As measured, CdS (wurtzite, P63mc) has a density of 4.84 g/cm³. Within PBEsol, CdS in P63mc is found to have a lattice constant a of 4.114 Å, a lattice constant c of 26.85 Å, a density of 4.875 g/cm³, a mean distance to the nearest neighbour of 2.519 Å, a shortest distance from S to its first shell of neighbours of 2.518 Å and a longest distance from S to its first shell of neighbours of 2.520 Å.
Hf4Se5Te3 in Cm (Cm atomic arrangement with 54% mixed pairs) was studied in RPBE (remark: doubtful: it includes the strain energy of another functional's geometry), where its energy relative to the Cm order with 33% unlike pairs equals -2.075 meV/atom.
Pb3Ge2Te5 in R-3m (biaxially strained by -2% in the (10-10) plane) was studied in PET-OMat-S (machine-learned potential), where its energy relative to the unstrained cell equals 5.473 meV/atom and its mean in-plane stress, positive in tension equals -1.360 GPa.
Within PBEsol, CdSnSi2O6 in C2/c is found to have a lowest optical phonon at the zone centre (negative if imaginary) of 61.29 cm⁻¹.
Within r2SCAN, HfZrTi2O8 in C222 (biaxially strained by -1% in the (100) plane) is found to have a theoretical smallest direct gap of 2.628 eV.
Li9Sn4 in P6_3/mmc (biaxially strained by -0.8% in the (0001) plane) was studied in PBE, where its density of states within about 0.4 eV of the Fermi level equals 0.237 states/eV per atom, its energy relative to the unstrained cell equals 0.848 meV/atom and its mean in-plane stress, positive in tension equals -0.686 GPa.
LaSbN2I2 in Pmm2 was studied in PBE+D3(BJ), where its volume equals 27 Å³ per atom.
HfNCl in R-3m (biaxially strained by +2.4% in the (0001) plane) was studied in PBE+D3(BJ), where its strain normal to the (0001) plane equals -1.782 %.
Within PBE, Ge5SiN8 in F-43m ((111) in-plane biaxial strain of +3%, no out-of-plane cell relaxation) is found to have an electron effective mass of 0.26 electron masses.
LiCoPO4 in Pnma was studied in PBE, where its longest distance from Co to its first shell of neighbours equals 2.307 Å.
Pd2GeSi in P2_1/m was studied in rSCAN (remark: doubtful: it includes the strain energy of another functional's geometry), where its formation energy equals -0.5 eV per atom.
Within PBE+D3(BJ), In4Te2SeS in P3m1 (sheared by +2.25% between the [0001] and [1-100] axes) is found to have an energy relative to the unstrained cell of 0.495 meV/atom and a shear stress of 0.222 GPa.
Ta2AuAg in Pmmm was studied in r2SCAN (remark: doubtful: it includes the strain energy of another functional's geometry), where its formation energy equals 0.2 eV per atom.
Pb2HfSnO6 in Pmm2 was studied in PBE, where its theoretical band gap equals 2.2 eV.
Within PBEsol, Ir3NiGe2Si2 in Pm is found to have a mean distance from the Ir site to its 10 nearest neighbours of 2.650 Å.
Within PBE, Ni4AgCuSn2 in P4/mmm (-2% biaxial strain in the (100) plane) is found to have a lattice constant c of 6.228 Å, a density of 9.641 g/cm³, a mean distance to the nearest neighbour of 2.565 Å, a shortest distance from Ni to its first shell of neighbours of 2.538 Å, a longest distance from Ni to its first shell of neighbours of 3.288 Å and a strain normal to the (100) plane of 1.868 %.